Calculated properties

* Σ51 (117)[1-10] symmetric tilt grain boundary in fcc Cu: r2SCAN meta-GGA (remark: this method missed its lab check) grain boundary formation energy 0.809 J/m^2, V_xs/A 0.26 angstrom
* the Σ37 (610)[001] symmetric tilt grain boundary in rock-salt TiN: r2SCAN meta-GGA (remark: not checked against measurements) grain boundary formation energy 2.129 J/m^2, V_xs/A 1.06 angstrom